- the reaction RhCl3* → RhCl2* + Cl* on Rh(111) precovered with 23.8 B per nm², 1.01 nm² cell: optB88-vdW//rev-vdW-DF2 (remark: the same calculation in rev-vdW-DF2 missed its lab check on clean surfaces' barriers; the surface itself rearranges; the layer rearranges into a lower form than its reference; an adsorbed state may be short-lived; it may split as it lands; the layer has a lower arrangement that the search missed; the saddle has no imaginary mode on a rigid slab; counts from the reactant's rearranged layer; the saddle is mainly another motion than the bond's breaking) activation energy from the adsorbed reactant 0.01 eV
- bond-breaking step CH$_{3}$CH$_{2}$I* → CH$_{3}$CHI* + H* on iodine-precovered ruthenium (0001), 4.9 I nm⁻², 1.02 nm² cell: optB88-vdW//rev-vdW-DF2 (remark: the same calculation in rev-vdW-DF2 missed its lab check on clean surfaces' barriers) activation energy from the adsorbed reactant 1.15 eV, reverse barrier referenced to the products adsorbed separately 0.72 eV